First-principles data

We ran PBEsol on the band of the antisymmetric Ti-Cl stretch of Cl bonded to Ti (mixed with the bend of OH bonded to Hf and Ti; Hf-O stretch of OH bonded to Hf and Ti; the higher in wavenumber of 2 such; one mode per cell) at the reacting site after the step Hf-O-H* + TiCl4 → Hf-O-TiCl3* + HCl (earlier: HfCl4 binds at O-H and loses Cl as HCl, then H2O replaces the grafted group's Cl with OH, releasing HCl (three times)) on α-cristobalite SiO2(101) surface with 4.9 single silanol groups per nm² (cell area 1.6 nm²) (remark: the product may have lower forms) and found that its mean length of the bonds involved in the stretch is 2.208 Å.